At the one-shot HSE06 on r2SCAN+rVV10 orbitals and geometries level, a free-standing (110) film of 4 cation layers cut from non-polar orthorhombic (Pbcn) ZrO2 (indexed on a 5.0 × 5.6 × 5.2 Å cell, with 2 H2O taken up on each face per 39 Å² cell) (remark: this method missed its lab check; the Pbcn crystal isn't quite a minimum; it may have no barrier to the lower form; sensitive to the arrangement of H; only metastable; the k-mesh can miss a band edge) shows an ionisation energy from the bulk band edge (mean of both faces) of 7.69 eV. According to HSE06 on r2SCAN+rVV10 geometries, a free-standing (110) film of 3 cation layers cut from monoclinic (P21/c) HfO2 (bare) (remark: not checked against measurements; it may have no barrier to the lower form; only metastable; the k-mesh can miss a band edge) has an ionization energy of the surface with the higher vacuum level of 6.20 eV, an ionization energy of the surface with the lower vacuum level of 6.07 eV, an electron affinity E$_{ea}$ of the termination with the higher vacuum energy of 1.81 eV, an electron affinity of the surface with the lower vacuum level of 1.69 eV and a theoretical band gap (counting any surface states) of 4.38 eV. At the one-shot HSE06 on r2SCAN+rVV10 orbitals and geometries level, a free-standing (001) slab of polar orthorhombic (Pca21) Hf$_{0.5}$Zr$_{0.5}$O$_{2}$ with 6 cation layers (polar axis c, Hf and Zr in alternate planes, with 1 × (O replaced by N on the positive face and O replaced by F on the negative face) per 26 Å² cell) (remark: not checked against measurements; the k-mesh can miss a band edge) shows an ionisation energy of the positively polarised face of 8.00 eV, an ionization energy of the negative polar surface of 7.55 eV, an electron affinity of the positive polar surface of 3.46 eV, an EA of the negatively polarized surface of 3.01 eV and a theoretical band gap (counting any surface states) of 4.54 eV.